[r²SCAN+rVV10] HgTiAs2O8 (space group C2/m), (10-1) surface plane: electron affinity by the slab's functional = 5.92 eV, ionisation energy by the slab's functional = 8.65 eV